Calculated properties

SCAN+rVV10 run on β-GaS (P63/mmc), C substituting for Ga, 25% C finished: calculated ε(lowest unoccupied) − ε(highest occupied) = 0.000 eV
DFT (LDA) run on In₇As₅Sb₂ (Cm, no. 8), Ge(As) (site 1 of 5), sublattice concentration 1/15 finished: calculated ε(lowest unoccupied) − ε(highest occupied) = 0.000 eV
AM05 run on In₄Al₄As₅Sb₃ (Cm, no. 8), neutral V(Sb) (next to 1 Al and 3 In), 32-site supercell finished: calculated ε(lowest unoccupied) − ε(highest occupied) = 0.000 eV
OFR2 run on TaFe₂Al (P4/mmm, no. 123), neutral V(Al), 32-site supercell finished: calculated ε(lowest unoccupied) − ε(highest occupied) = 0.000 eV
DFT-HSE06 run on VFeF₆ (R3̄, no. 148), Ni(Fe), sublattice concentration 1/4 finished: calculated ε(lowest unoccupied) − ε(highest occupied) = 0.000 eV, total spin moment m_s of the cell = 10 μB, maximum local spin moment = 4.348 μB
DFT (LDA) run on HgP₂ (P3̄m1, no. 164), S(P), sublattice concentration 1/18 finished: calculated ε(lowest unoccupied) − ε(highest occupied) = 0.000 eV
mBEEF run on CdHg6Te7 (P1), neutral Cd-on-Hg antisite (site 4 of 6), 28-atom cell finished: calculated ε(lowest unoccupied) − ε(highest occupied) = 0.000 eV
DFT-PBEsol run on Mg₃Nb₆O₁₁ (P3̄m1, no. 164), Pd(Nb), sublattice concentration 1/12 finished: calculated ε(lowest unoccupied) − ε(highest occupied) = 0.000 eV
TPSS run on orthorhombic beryllium silicon nitride, Cl(N) (site 1 of 2), 12.5% Cl substitution finished: calculated ε(lowest unoccupied) − ε(highest occupied) = 1.476 eV
DFT (LDA) run on Ga₃PSb₂ (Pmm2, no. 25) finished: calculated ε(lowest unoccupied) − ε(highest occupied) = 0.000 eV
DFT-HSE06 run on KFeFCl₂ (P4/mmm, no. 123) finished: calculated ε(lowest unoccupied) − ε(highest occupied) = 4.125 eV, maximum local spin moment = 3.506 μB
DFT-PBEsol run on TlAlI4 (P21/c), neutral I vacancy (site 1 of 4), 24-atom cell finished: calculated ε(lowest unoccupied) − ε(highest occupied) = 0.894 eV
HSE06+D3(BJ) run on epsilon-indium(II) selenide, Au(Se) (site 1 of 2), sublattice concentration 1/16 finished: calculated ε(lowest unoccupied) − ε(highest occupied) = 0.000 eV
PBE0 run on lanthanum aluminium oxide (LaAlO₃) (Imma, no. 74), Ge(Al), 25% Ge substitution finished: calculated ε(lowest unoccupied) − ε(highest occupied) = 0.000 eV
DFT (LDA) run on MnTe₂S₆ (C2/m, no. 12) finished: calculated ε(lowest unoccupied) − ε(highest occupied) = 0.043 eV
DFT-PBEsol run on disilicon dinitride oxide (Si₂N₂O) (Cmc2₁, no. 36), Mn(Si), sublattice concentration 1/16 finished: calculated ε(lowest unoccupied) − ε(highest occupied) = 0.376 eV
PBE0 run on chalcopyrite AISe (I4̄2d, no. 122), Nb(In), sublattice concentration 1/8 finished: calculated ε(lowest unoccupied) − ε(highest occupied) = 1.067 eV, total spin moment m_s of the cell = 2 μB, maximum local spin moment = 1.395 μB
DFT-r2SCAN run on B5N3As2 (Cm), Al substituting for B (site 3 of 5), 10% Al finished: calculated ε(lowest unoccupied) − ε(highest occupied) = 0.000 eV
r2SCAN+rVV10 run on Y4Zr3O12 (P-1), V substituting for Zr (site 2 of 2), 1 in 6 finished: calculated ε(lowest unoccupied) − ε(highest occupied) = 1.004 eV
PBEsol+D3 run on Ge₇C (Imm2, no. 44), neutral C(Ge) (site 2 of 7), 32-site supercell finished: calculated ε(lowest unoccupied) − ε(highest occupied) = 0.000 eV
r2SCAN+rVV10 run on CsTlZn₂Sb₂ (P3̄m1, no. 164), neutral Zn(Sb), 24-site supercell (remark: doubtful: the moment doesn't fit the electron count, so bands are partly filled on this k-mesh) finished: calculated ε(lowest unoccupied) − ε(highest occupied) = 0.000 eV
DFT-PBEsol run on copper trifluoride (CuF₃) (R3̄c, no. 167), S(F), sublattice concentration 1/24 (remark: doubtful: the moment doesn't fit the electron count, so bands are partly filled on this k-mesh) finished: calculated ε(lowest unoccupied) − ε(highest occupied) = 0.000 eV
DFT-r2SCAN run on Hg2ZnO3 (Cmc21), neutral Zn vacancy, 36-atom cell (remark: doubtful: the moment doesn't fit the electron count, so bands are partly filled on this k-mesh) finished: calculated ε(lowest unoccupied) − ε(highest occupied) = 0.000 eV
PBEsol+D3+SOC run on InAlPSb (P222₁, no. 17) finished: calculated ε(lowest unoccupied) − ε(highest occupied) = 0.168 eV